DFT results

| crystal | space group | case | method | remark | result |
|---|---|---|---|---|---|
| CoNi$_{2}$Ge$_{2}$ | P2$_{1}$/m, #11 | - | r2SCAN meta-GGA | the magnetic order is undecided | largest atomic magnetic moment 1.96 Bohr magnetons; saturation magnetisation μ_0M_s 0.33 T; absolute value of the spin polarization at E$_{F}$ 24 %; min(E$_{non}$-FM) − E$_{FM}$ 0.0 meV per magnetic atom |
| Li$_{2}$Ba$_{2}$O$_{3}$ | I4/mmm, #139 | - | a fit to the RPA's screening (on r2SCAN's bands) | - | inverse range of the dielectric screening 1.28 Å⁻¹ |
| ZnMoN2 | P3m1 | - | r2SCAN meta-GGA | - | calculated band gap 0.3 eV |
| SbO$_{2}$ | C2, #5 | (110)-oriented surface | r2SCAN meta-GGA | - | surface energy σ 0.2 J/m^2 |
| Tb$_{2}$Cu$_{3}$Cr$_{3}$Te$_{6}$ | P$\bar{3}$m1, #164 | - | r2SCAN meta-GGA | - | average volume per atom 24 Å³/atom |
| CuZr$_{2}$N$_{3}$ | Pnma, #62 | without spin polarization | r2SCAN meta-GGA | - | average volume per atom 12 Å³/atom |
| Ag$_{2}$SnTe$_{3}$ | Immm, #71 | - | HSE06 hybrid DFT | - | K$_{HSE06}$ 57 GPa; shear modulus (HSE06) 21 GPa; elastic modulus E at the HSE06 level 56 GPa |
| Sr4Ti4O11 | Amm2 | - | PBEsol+DMFT at 600 K, paramagnetic | - | m*/m$_{DFT}$ from DMFT 1.23; γ$_{DMFT}$ per f.u. 26.6 mJ/(mol K²); DMFT instantaneous local magnetic moment 1.28 Bohr magnetons; long-time local moment from DMFT 0.19 Bohr magnetons; E$_{g}$ (DMFT, paramagnetic) 0.0 eV |
| CrTiNb$_{8}$O$_{7}$ | P4/mmm, #123 | (100)-oriented surface, without spin polarization | GGA-PBEsol | - | surface energy σ 1.9 J/m^2 |
| FeNiB | Fmmm, #69 | start: r²SCAN | G0W0 from r2SCAN | - | G0W0 quasiparticle weight at the Fermi level (r2SCAN starting point) 0.63; Fermi-level band narrowing in r2SCAN-based single-shot GW 17 %; occupied band width W$_{occ}$ (G0W0 starting from r²SCAN) 13.64 eV |
| Ba$_{4}$Zn$_{3}$Fe$_{2}$Si$_{3}$O$_{16}$ | P1, #1 | - | r2SCAN meta-GGA | - | formation energy from the elements -2.6 eV per atom |
| ZrAs$_{2}$Se$_{5}$ | P$\bar{1}$, #2 | - | r2SCAN+rVV10 | - | theoretical density 5.04 g cm⁻³; energy relative to the most stable decomposition products 18 meV atom⁻¹; cohesive energy 3.86 eV per atom |
| Li$_{2}$AgAsS$_{4}$ | I$\bar{4}$, #82 | - | r2SCAN meta-GGA | - | theoretical density 3.16 g cm⁻³; energy relative to the most stable decomposition products 13 meV atom⁻¹; cohesive energy 3.27 eV per atom |
| NaAlO$_{2}$ | I$\bar{4}$2d, #122 | (100)-oriented surface | r2SCAN+rVV10 | - | surface energy σ 1.8 J/m^2 |
| Lu$_{2}$Y$_{2}$FeCo$_{3}$C$_{4}$ | P$\bar{4}$m2, #115 | - | r2SCAN meta-GGA | - | magnetic moment per atom 0.0 Bohr magnetons per atom |
| KNaTc2O6 | P4/mmm | - | r2SCAN meta-GGA | - | magnetic moment per atom 0.0 Bohr magnetons per atom |
| LaSbO$_{3}$ | Pnma, #62 | - | HSE06 hybrid DFT | - | average volume per atom 16 Å³/atom |
| Y$_{4}$Rh$_{6}$PtGe$_{6}$ | Im$\bar{3}$m, #229 | - | r2SCAN meta-GGA | - | theoretical density 9.07 g cm⁻³; energy relative to the most stable decomposition products 3 meV atom⁻¹; cohesive energy 5.61 eV per atom; electronic DOS g(E$_{F}$) 0.32 per eV per atom |
| Cs2AgRhCl6 | Fm-3m | (111) surface | r2SCAN meta-GGA | may be polar | surface energy σ 0.4 J/m^2 |
| Cu3VO3 | P-3 | - | r2SCAN+U | - | theoretical density 6.14 g cm⁻³; energy relative to the most stable decomposition products 92 meV atom⁻¹; electronic DOS g(E$_{F}$) 0.12 per eV per atom |
| KAl$_{2}$TaO$_{6}$ | C2/m, #12 | - | a learned potential, on a structure that the potential relaxed and DFT didn't | - | volume after relaxation with a machine-learning interatomic potential instead of DFT 10.78 Å³/atom; MLIP formation energy (MLIP-relaxed structure, no DFT relaxation) -3.171 eV per atom; machine-learned force field energy above the hull of competing phases (MLFF-optimised geometry, not optimised by DFT) 47 meV atom⁻¹ |
| NiCo$_{2}$SnO$_{6}$ | R$\bar{3}$, #148 | - | r2SCAN+U+rVV10 | - | formation energy from the elements -1.4 eV per atom |
| CoPd2Cu | P-6m2 | - | r2SCAN meta-GGA | - | formation energy from the elements 0.0 eV per atom |
| SrSc$_{2}$O$_{2}$ | I4/mmm, #139 | - | r2SCAN meta-GGA | - | theoretical density 3.42 g cm⁻³; energy relative to the most stable decomposition products 76 meV atom⁻¹; cohesive energy 5.60 eV per atom; electronic DOS g(E$_{F}$) 0.43 per eV per atom |
| NbCr$_{4}$C$_{3}$ | R$\bar{3}$m, #166 | - | r2SCAN meta-GGA | - | average volume per atom 11 Å³/atom |
| LiV3O4 | P4122 | - | r2SCAN+U | - | largest atomic magnetic moment 2.09 Bohr magnetons; saturation magnetisation μ_0M_s 0.00 T; min(E$_{non}$-FM) − E$_{FM}$ -220 meV per magnetic atom |
| W$_{3}$MnCo$_{4}$B$_{4}$ | Pm, #6 | (10$\bar{2}$)-oriented surface | r2SCAN meta-GGA | - | surface energy σ 3.5 J/m^2 |
| ZnGa$_{2}$HfS$_{6}$ | C2/m, #12 | - | r2SCAN+rVV10 | - | average volume per atom 22 Å³/atom |
| Sr$_{4}$MgAs$_{8}$O$_{24}$I$_{2}$ | P$\bar{3}$, #147 | - | r2SCAN+rVV10 | - | theoretical density 4.78 g cm⁻³; cohesive energy 4.65 eV per atom |
| Sc$_{6}$Ni$_{12}$Cu$_{6}$Ga$_{14}$Ge | Pm$\bar{3}$, #200 | - | r2SCAN meta-GGA | - | formation energy from the elements -0.5 eV per atom |
| Ca$_{2}$Bi$_{2}$(PO$_{4}$)$_{3}$Cl | P1, #1 | - | r2SCAN meta-GGA | - | calculated minimum direct band gap 4.40 eV |
| Zn$_{2}$ZrS$_{4}$ | P3m1, #156 | - | r2SCAN+rVV10 | - | theoretical density 3.98 g cm⁻³; energy relative to the most stable decomposition products 21 meV atom⁻¹; cohesive energy 4.40 eV per atom; electronic DOS g(E$_{F}$) 0.05 per eV per atom |